Calculated properties

With HSE06, we obtain for CaGe₂VO₇ (C2) an ε_inf of 3.84, a n of 1.96, a birefringence magnitude of 0.050, a sub-bandgap reflectance of 0.105 and an electronic polarisability of 15.5 Å³ per formula unit.

With HSE06, we obtain for Sr₆ScAl(BO₃)₆ (R-3) an ε_inf of 2.97, a n of 1.72, a birefringence magnitude of 0.018, a sub-bandgap reflectance of 0.070 and an electronic polarisability of 35.6 Å³ per formula unit.

With r2SCAN and r2SCAN+rVV10, we obtain for Sc₂Te₅O₁₃ (P-1) an ε_inf of 4.66, an ionic contribution to the dielectric constant of 12.0, a n of 2.16, a birefringence magnitude of 0.097, a sub-bandgap reflectance of 0.134 and an electronic polarisability of 36.7 Å³ per formula unit.

Calculations on Ba₃CaTi₂O₈ (P-3m1) with HSE06 yield an ε_inf of 3.52, a n of 1.88, a birefringence magnitude of 0.099, a sub-bandgap reflectance of 0.093 and an electronic polarisability of 25.4 Å³ per formula unit.

With HSE06, we obtain for Nd₂O₂Se (P-3m1) an ε_inf of 4.98, a n of 2.23, a birefringence magnitude of 0.010, a sub-bandgap reflectance of 0.145 and an electronic polarisability of 13.3 Å³ per formula unit.

When KNaCuSi4O10 (P-1) is measured, the refractive index is 1.574 (litidionite, triclinic, at 589 nm, single value). Calculations on KNaCuSi4O10 (P-1) with r2SCAN and HSE06 yield an ε_inf of 2.44, an ionic contribution to the dielectric constant of 3.26, a n of 1.56, a birefringence magnitude of 0.051, a sub-bandgap reflectance of 0.048 and an electronic polarisability of 17.7 Å³ per formula unit.

Calculations on double perovskite Eu₂HoTaO₆ with r2SCAN and HSE06 yield an ε_inf of 4.44, an ionic contribution to the dielectric constant of 19.5, a n of 2.11, a birefringence magnitude of 0.019, a sub-bandgap reflectance of 0.127 and an electronic polarisability of 17.6 Å³ per formula unit.

Calculations on Ca3Lu4O9 (R3) with HSE06 yield an ε_inf of 3.49, a n of 1.87, a birefringence magnitude of 0.013, a sub-bandgap reflectance of 0.091 and an electronic polarisability of 24.9 Å³ per formula unit.

With r2SCAN+U and HSE06, we obtain for SrFeSn(PO₄)₃ (R-3) an ε_inf of 2.87, an ionic contribution to the dielectric constant of 7.45, a n of 1.70, a birefringence magnitude of 0.023, a sub-bandgap reflectance of 0.067 and an electronic polarisability of 21.7 Å³ per formula unit.

Calculations on BaMg2V2O8 (R-3) with r2SCAN yield an ε_inf of 3.52, an ionic contribution to the dielectric constant of 6.84, a n of 1.88, a birefringence magnitude of 0.007, a sub-bandgap reflectance of 0.093 and an electronic polarisability of 18.2 Å³ per formula unit.

Calculations on Ni₂GaSbO₆ (R3) with HSE06 yield an ε_inf of 4.23, a n of 2.06, a birefringence magnitude of 0.014, a sub-bandgap reflectance of 0.120 and an electronic polarisability of 12.8 Å³ per formula unit.

Calculations on RhSbP (P2₁/c) with r2SCAN yield an ε_inf of 23.1, an ionic contribution to the dielectric constant of 8.35, a n of 4.80, a birefringence magnitude of 0.313, a sub-bandgap reflectance of 0.429 and an electronic polarisability of 11.7 Å³ per formula unit.

With HSE06, we obtain for K₂PdO₂ (Immm) an ε_inf of 3.77, a n of 1.94, a birefringence magnitude of 0.450, a sub-bandgap reflectance of 0.102 and an electronic polarisability of 9.22 Å³ per formula unit.

As measured, ZnBr2 (I41/acd) has a refractive index of 1.818 (at 589 nm). Calculations on ZnBr₂ (I4₁/acd) with r2SCAN and r2SCAN+rVV10 yield an ε_inf of 3.43, an ionic contribution to the dielectric constant of 1.68, a n of 1.85, a birefringence magnitude of 0.019, a sub-bandgap reflectance of 0.089 and an electronic polarisability of 9.16 Å³ per formula unit.

With r2SCAN, we obtain for ZnRhF5 (C2/c) an ε_inf of 3.21, an ionic contribution to the dielectric constant of 5.25, a n of 1.79, a birefringence magnitude of 0.104, a sub-bandgap reflectance of 0.081 and an electronic polarisability of 8.91 Å³ per formula unit.

Calculations on Rb₂Se₂ (P-62m) with HSE06 yield an ε_inf of 3.24, a n of 1.80, a birefringence magnitude of 0.278, a sub-bandgap reflectance of 0.082 and an electronic polarisability of 15.6 Å³ per formula unit.

With r2SCAN, we obtain for MgCdZn₂S₄ (I-42m) an ε_inf of 4.97, an ionic contribution to the dielectric constant of 3.16, a n of 2.23, a birefringence magnitude of 0.005, a sub-bandgap reflectance of 0.145 and an electronic polarisability of 23.6 Å³ per formula unit.

With HSE06, we obtain for SrZrV₂O₈ (P-3m1) an ε_inf of 3.54, a n of 1.88, a birefringence magnitude of 0.064, a sub-bandgap reflectance of 0.093 and an electronic polarisability of 20.6 Å³ per formula unit.

Calculations on Sr₂MnTeO₆ (I4/m) with r2SCAN+U and HSE06 (remark: has imaginary modes) yield an ε_inf of 3.84, a n of 1.96, a birefringence magnitude of 0.035, a sub-bandgap reflectance of 0.105, an electronic polarisability of 15.1 Å³ per formula unit and a highest polar LO phonon frequency of 722 1/cm.

With HSE06, we obtain for CoMnP2O7 (P1) an ε_inf of 2.99, a n of 1.73, a birefringence magnitude of 0.022, a sub-bandgap reflectance of 0.071 and an electronic polarisability of 11.7 Å³ per formula unit.

With HSE06, we obtain for MnSO₃ (P2₁/c) an ε_inf of 2.94, a n of 1.72, a birefringence magnitude of 0.068, a sub-bandgap reflectance of 0.069 and an electronic polarisability of 6.35 Å³ per formula unit.

Calculations on AgBiW₂O₈ (C2/m) with HSE06 yield an ε_inf of 4.82, a n of 2.20, a birefringence magnitude of 0.085, a sub-bandgap reflectance of 0.140 and an electronic polarisability of 21.5 Å³ per formula unit.

Measurements on GaAs0.25Sb0.75 (alloy) find an electronic permittivity of 12.1 (film, 77 K, spectral thermal emittance). Calculations on Ga4Sb3As (P-43m) with HSE06 yield an ε_inf of 13.3, a n of 3.65, a birefringence magnitude of 0.000, a sub-bandgap reflectance of 0.325 and an electronic polarisability of 41.3 Å³ per formula unit.

Calculations on LaAgMo₂O₈ (I-4) with r2SCAN yield an ε_inf of 4.45, an ionic contribution to the dielectric constant of 8.56, a n of 2.11, a birefringence magnitude of 0.033, a sub-bandgap reflectance of 0.127 and an electronic polarisability of 21.3 Å³ per formula unit.